Computed values

hybrid DFT (HSE06) gives a pair made of aluminum at the zirconium position and fluorine at the oxygen position in ordered Hf0.5Zr0.5O2 (Pc, no. 7) (polar orthorhombic phase, Hf and Zr in alternate (001) planes, charge +1, spin 1/2, on the O site with 2 Hf and 1 Zr at a mean 2.11 Å, about C1 symmetry, nucleus: Hf with 7 O at 2.02 to 2.30 Å, 2.3 Å from the atom with the most spin) (remark: a lower, rearranged state exists) a net spin on the atom (in its Voronoi cell) of -0.007 electrons and a net d spin on the atom (in its PAW sphere) of -0.006 electrons.
RPBE on r²SCAN geometries predicts that osmium diffusing interstitially in WSi2 (tungsten silicide) (I4/mmm, no. 139) (remark: not checked against measurements) has a migration barrier (within the (001) plane) of 2.67 eV and a migration barrier (in all three dimensions) of 2.94 eV.
LAK on r²SCAN geometries gives AlP:Si (F-43m, N_Si = 7.6×10²⁰ cm⁻³, 3.12% of P sites) (non-SOC calculation, ordered array of charge-neutral dopants, undoped r2SCAN cell parameters, dopant point group -43m) (remark: not checked against measurements; another form is close in energy, and other methods may prefer it; its carriers are neither clearly free nor bound; the valence band edge is ill-defined) a calculated mean energy of the minority-spin impurity band in the gap (above the valence band edge) of 0.21 eV, a calculated bottom of the minority-spin impurity band in the gap (above the valence band edge) of -0.05 eV, a calculated top of the minority-spin impurity band in the gap (above the valence band edge) of 0.39 eV, a filling of the minority-spin impurity band in the gap of 67 %, a share on Si of the minority-spin impurity band in the gap of 24 % and a share on Si's neighbors of the minority-spin impurity band in the gap of 18 %.
ωB97M-V without VV10//ωB97X-D3(BJ) predicts that gaseous NbCl4(OSiMe3) (name: tetrachloro(trimethylsiloxo)niobium) has a dipole moment of 4.76 D.
ωB97M-V/SMD//B3LYP-D4 gives the aqueous cleavage of the Ge-Si bond of GeH3-SiH3 (a cluster model of SiGe) by F⁻ with NH4⁺ (3 further explicit waters, etchant at 1 mol/L, its parts already together, direct path with no adduct) (remark: this method missed its lab check; rough, as its top isn't a saddle; ωB97M-V's barriers for Ge and SiGe are far above those from measured etch rates) a Gibbs energy barrier at 25 °C (largest rise from the reactants or any minimum reached first) of 163.3 kJ/mol and a log10 of the Eyring rate per bond in s⁻¹ (25 °C, 1 mol/L of preassociated etchant) of -15.8.
r²SCAN+rVV10 predicts that silicon at the tellurium position in ordered Mg0.75Cd0.25Te (P-43m, no. 215) (alloy with an ordered atomic arrangement) (remark: the spin is unsure) has a local moment on the Si atom (charge -1, in its PAW sphere) of 0.21 μB.
DFT (r2SCAN) gives Sn (elemental tin) (I4_1/amd, no. 141) (β-Sn structure, shear on the (010) plane in the [001] direction, all other stress components relaxed) a strain normal to the plane (at 1.4% shear strain) of 0.0 %, a strain normal to the plane (at 3.5% shear strain) of 0.0 %, a strain normal to the plane (at 5.2% shear strain) of -0.2 %, a strain normal to the plane (at 6.1% shear strain) of -0.4 %, a strain normal to the plane (at 7% shear strain) of -0.7 % and a strain normal to the plane (at 7.4% shear strain) of -0.9 %.
HSE06-D3(BJ)//r²SCAN+rVV10 gives the reaction OH* + phenol → OPh* + H2O (surface group's replacement) on hydroxylated anatase TiO2(001), with 4.7 terminal OH per nm² (1.28 nm² cell) (remark: not checked against measurements) an adsorption energy before reaction (negative if bound) of -1.04 eV, a reaction energy (from the separated reactants to the separated products) of -0.29 eV, a reaction energy (from the separated reactants to the adsorbed products, before desorption) of -0.50 eV and a desorption energy of the gaseous product of 0.21 eV.
DFT (r2SCAN) gives a Ga atom (bonded to 4 O; 3.54 Å from the defect) at interstitial H (charge +1; as a hydroxyl; nearest metals Ga at 2.4 Å, Ga at 2.4 Å, Ga at 2.8 Å, Ga at 3.0 Å and Ga at 3.3 Å) in amorphous Ga2O3 (remark: such values missed their lab check; a learned potential made the glass) a quadrupole coupling C_Q of ⁷¹Ga of -13.9 MHz and a field-gradient asymmetry η of 0.72.
r²SCAN+rVV10 predicts that an isolated slab of 6 cation layers cleaved from bulk rutile SnO2 (P42/mnm) along the (100) plane (2×1 lateral supercell (A = 30 Å²), top and bottom surfaces each carrying 3 HF) (remark: not checked against measurements; some molecules are loosely bound and turn easily; sensitive to the arrangement of H; the k-mesh can miss a band edge) has an electron affinity (from the bulk band edge, mean of both faces) of 7.00 eV.
RPBE//rev-vdW-DF2 gives SiH2I2* → SiH2I* + I* on Co/Si-terminated CoSi(100) with 3.2 Me-amd per nm² (1.56 nm² cell, Me-amd: N,N'-dimethylacetamidinate) (remark: it may split as it lands; the layer has a lower arrangement that the search missed; the saddle has no imaginary mode on a rigid slab; the saddle is mainly another motion than the bond's breaking; the reactant is unbound in this method, so this means little) an activation barrier from the adsorbed reactant of 1.52 eV.
r²SCAN-D4//ωB97X-D3(BJ) predicts that the post-reactive complex for ZrH2F2 + SiH4 → ZrH3F + SiH3F (ligand exchange, gas phase) (singlet spin state) (remark: not checked against measurements) has an enthalpy at 298 K relative to the separated reactants of 76.2 kJ/mol.
hybrid DFT (HSE06) gives interstitial oxygen near the interface between amorphous HfO2 and the underlying amorphous Al2O3 (distance to interface 1 = 5.5 Å, in a-Al2O3, local coordination 1 Al + 1 O at q = +1, 3 Al at q = -2) (remark: one site in one model) a net spin moment (charge state -2) of 0.00 μB, a length of the O atom's shortest bond, to Al (charge state -2) of 1.753 Å and an intrinsic atomic orbital (IAO) charge of the O atom (charge state -2) of -0.90 e.
DFT (r2SCAN) predicts that interstitial H (charge -1) in InGaZnO4 in the amorphous state (remark: not checked against measurements; a learned potential made the glass; without the cell's charged background, about 0.2 eV higher per unit of positive charge; with the core hole its sign may differ; some sites aren't minima in HSE06; some sites include a lasting rearrangement of the glass; most sites probably have a lower form) has an initial-state O 1s binding-energy shift (averaged over the O within 4 Å of the defect, relative to the same atoms without it, mean over 66 sites) of -0.12 eV, an initial-state O 1s binding-energy shift (averaged over the O within 4 Å of the defect, relative to the same atoms without it, lowest of 66 sites) of -0.26 eV and an initial-state O 1s binding-energy shift (averaged over the O within 4 Å of the defect, relative to the same atoms without it, highest of 66 sites) of 0.19 eV.
rev-vdW-DF2//r²SCAN+rVV10 predicts that the etch step (*O)3SiCl + H2O(g) → (*O)2SiCl(OH) + *OH (H2O breaking the Si-O back bond) on α-cristobalite SiO2(101) slab terminated with Cl at an areal density of 4.9 nm⁻² (supercell cross-section 1.63 nm²) (remark: not checked against measurements) has an adsorption energy before reaction (negative if bound) of -0.21 eV and a reaction energy (from the separated reactants to the product) of -0.07 eV.
DFT (r2SCAN) predicts that an O vacancy holding one H in amorphous Ga-Sn-Zn oxide (Ga:Sn:Zn = 1:2:4) (remark: a learned potential made the glass; not checked against measurements) has a standard deviation over sites of the lowest single-hop barrier (charge +1, from H on metal to a hydroxyl) of 0.71 eV and a standard deviation over sites of the lowest single-hop barrier (charge +1, H moves among the metals) of 0.85 eV.